According to HSE06, hexagonal K2BrCl in P-6m2 (remark: doubtful: it includes the strain energy of another functional's geometry) has an energy of mixing from KCl and KBr in the P63/mmc structure of 9.131 meV/atom.